| Compound | Method | Remark | Result |
|---|---|---|---|
| GB diffusion of Ga in fcc Al, Σ9 (221)[1$\bar{1}$0] symmetric tilt boundary | PBEsol | the same calculation in r2SCAN missed its lab check | energy of Ga in the substitutional position above its ground-state configuration there 0.00 eV; relative energy of the substitutional Ga–vacancy pair on Al sites, referenced to the most stable Ga state there 0.54 eV; relative stability of the Ga interstitial/interstitialcy (energy above the lowest-energy Ga state there) 0.44 eV |
| Ga GB diffusion in fcc Au (along the Σ7 (321)[$\bar{1}$11] symmetric tilt GB) | RPBE | the same calculation in r2SCAN missed its lab check | energy of Ga in the substitutional position above its ground-state configuration there 0.00 eV; relative energy of the substitutional Ga–vacancy pair on Au sites, referenced to the most stable Ga state there 0.24 eV; relative stability of the Ga interstitial/interstitialcy (energy above the lowest-energy Ga state there) 0.25 eV |